Crystal; Space group; Functional; Result; experiment
Au₄PtPd₃; #139; r2SCAN meta-GGA; "Drude plasma frequency 6.28 eV; rms electron group velocity at EF 7.04 ×10⁵ m/s; ρ·λ 9.85 ×10⁻¹⁶ Ω m²; smallest principal plasma frequency 5.90 eV; maximum plasma energy ħω_p 6.46 eV; ρλ product along the best axis 9.10 ×10⁻¹⁶ Ω m²"; -
orthorhombic KCN; #59; r2SCAN meta-GGA; "G 6.1 GPa; Young's modulus E 16.4 GPa; lateral contraction ratio ν 0.34; crystal density 1.60 g cm⁻³; K 17.0 GPa; AU 2.4"; "KCN (Fm-3m): density 1.553 g/cm³; KCN (cubic, Fm-3m): bulk modulus 14.3 GPa (single crystal, 298 K, derived from single-crystal elastic constants)"
HgGeSe; #156; r²SCAN+rVV10; "mean atoms-in-molecules (AIM) basin volume for Hg 33.3 Å^3; mean atoms-in-molecules (AIM) basin volume for Ge 20.4 Å^3; mean atoms-in-molecules (AIM) basin volume for Se 28.3 Å^3"; -
PuRbCs₂Cl₆; #14; r²SCAN+U; "opposite-spin valence band edge below the VBM 1.98 eV; fully spin-polarised energy range at the bottom of the conduction band 1.67 eV"; -
Zn₅RhNi₂Mg₂; #127; r2SCAN meta-GGA; "wavelength at the reflectance minimum 450 nm; R at the reflectance dip 43 %"; -
RhMgP; #189; r2SCAN meta-GGA; heat of formation -0.8 eV per atom; -
InSc₄GeN₂; #187; r2SCAN meta-GGA; ρ × λ (worst axis) 125 ×10⁻¹⁶ Ω m²; -
SrCuC₂O₆; #2; r2SCAN meta-GGA; electron effective mass in a direction tilted 2 degrees from the a axis 7.0 m₀; -